LaNi₃PdPt (Imma) by DFT-PBEsol → density of states within about 0.4 eV of the Fermi level 1.041 states/eV per atom
Ge₄Hf₃Pd₄Zr (Cm) by DFT-PBEsol → density of states within about 0.4 eV of the Fermi level 0.270 states/eV per atom
Ni4Co4Si3Ge (Pm) by DFT (r2SCAN) → density of states within about 0.4 eV of the Fermi level 0.769 states/eV per atom
Re₂S₃Te₅V₂ (P3m1), on the lattice of Mo2Re2S3Te5 by r2SCAN+rVV10 → density of states within about 0.4 eV of the Fermi level 0.473 states/eV per atom, spin polarisation near the Fermi level 22.23 %
Al₃GeSc₂Si (P1̄), P-1 order with 100% unlike pairs by OFR2 → density of states within about 0.4 eV of the Fermi level 0.306 states/eV per atom
C₁₂H₁₂Cl₄AuN₂ (P1̄) by DFT (LDA) (remark: doubtful: a missing or small moment may come from starting with too little spin, or none) → density of states within about 0.4 eV of the Fermi level 0.134 states/eV per atom
AsMn₈P₂Sb₅ (Cm) by hybrid DFT (HSE06) → density of states within about 0.4 eV of the Fermi level 0.405 states/eV per atom, spin polarisation near the Fermi level -11.48 %, largest spin moment on one atom 3.608 μB
AsCo₃P₂Sc₆ (C2), at 5 GPa by hybrid DFT (HSE06) → density of states within about 0.4 eV of the Fermi level 0.371 states/eV per atom
AuIn₃N₄Sr₄ (I4mm), +0.75% biaxial strain in the (001) plane by DFT-PBEsol → density of states within about 0.4 eV of the Fermi level 0.388 states/eV per atom, energy relative to the unstrained cell 0.815 meV/atom, mean in-plane stress, positive in tension 0.965 GPa
Ca₂Cu₆P₅ (I4/mmm) by DFT (r2SCAN) → density of states within about 0.4 eV of the Fermi level 0.191 states/eV per atom
CrFe₄Ta (P3̄m1), on the lattice of TaMoFe4 by DFT-PBEsol (remark: doubtful) → density of states within about 0.4 eV of the Fermi level 1.385 states/eV per atom, spin polarisation near the Fermi level -1.95 %, largest spin moment on one atom 1.458 μB
Ag₂Au₈NbTa (P4/mmm), +1.5% uniaxial strain along [001], other dimensions held by DFT-PBEsol → density of states within about 0.4 eV of the Fermi level 0.465 states/eV per atom, uniaxial stress, positive in tension 2.755 GPa